Computed values

formula & space group & case & theory & result & lab value \\
\hline
Nb5MoN6 & P-6m2 & - & r2SCAN & mean density of states in a window of roughly ±0.4 eV centred on E$_F$ 0.258 states/eV per atom & - \\
Sr$_3$VRuO$_7$ & I4mm & neutral H$_{i}$ center, 24 atoms per supercell & PBE & degree of spin polarisation around E$_F$ -3.93 % & - \\
CrNi2S4 & Fd-3m & - & PBEsol & mean density of states in a window of roughly ±0.4 eV centred on E$_F$ 0.624 states/eV per atom & - \\
wurtzite indium arsenide & P6$_3$mc & (10$\bar{1}$0) facet, 11.2-Å-thick slab & PBEsol & electron affinity (EA) 4.30 eV & InAs (cubic, F-43m): electron affinity 4.9 eV \\